crystal & space group & system & method & lattice constant c [Å] & density [g/cm³] & mean distance to the nearest neighbour [Å] & shortest distance from Ag to its first shell of neighbours [Å] & longest distance from Ag to its first shell of neighbours [Å] & strain normal to the (10-10) plane [%] \\
\hline
CuAg7O4 & R-3m & +2% biaxial strain in the (10-10) plane & DFT (PBE) & 15.41 & 6.836 & 2.026 & 2.061 & 2.139 & -3.545 \\